DFT results

r2SCAN meta-GGA run on Cr3La2Si4 in P21/c finished: volume = 20 Å³ per atom
r2SCAN meta-GGA run on Np2TlK3O9 in P-3m1 finished: volume = 15 Å³ per atom